Crystal & Symmetry & Case & Theory & Result \\
\hline
Rb2Ag2TeS & Pmma & (001) surface & r2SCAN+rVV10 & ionization potential (semilocal DFT) 1.98 eV; depth of the conduction band minimum below the vacuum level in semilocal DFT 0.81 eV \\
CCa2F2N2 & P-3m1 & - & G₀W₀@r2SCAN & calculated fundamental band gap from G₀W₀ 6.80 eV \\
Ge4In3Pt3 & Im-3m & - & r²SCAN & ρ_calc 10.66 g/cm³; energy above the convex hull of competing phases 58 meV/atom; atomisation energy per atom 4.34 eV per atom; N(EF) 0.25 per eV per atom \\
BaCaSe8Si4Sr8 & P2_1/m & - & HSE06 & calculated bandgap energy 1.6 eV \\
Ba3CIr & Pmmm & (001)-oriented surface & r²SCAN & γ_surf 0.3 J/m2 \\
GaPt & Pnma & - & r²SCAN & ρ_calc 13.17 g/cm³; atomisation energy per atom 4.97 eV per atom; N(EF) 0.252 per eV per atom \\
triclinic CaGe2O5 & - & - & r²SCAN & modulus of rigidity 65 GPa; E-modulus 169 GPa \\
Al4Co2Fe & I4/mmm & - & r²SCAN & incompressibility 133 GPa \\
Au5K & P6/mmm & - & PBEsol & magnetic moment 0.0 Bohr magnetons per atom \\
F6LiV & R3 & - & r2SCAN+U+rVV10 & modulus of rigidity 10 GPa; E-modulus 25 GPa \\
BPd6Zn2 & Fm-3m & (311)-oriented surface & r²SCAN & γ_surf 1.5 J/m2 \\
As10K6Ni3Ta3Zn4 & P-4m2 & - & r2SCAN+rVV10 & ΔEf -0.5 eV per atom \\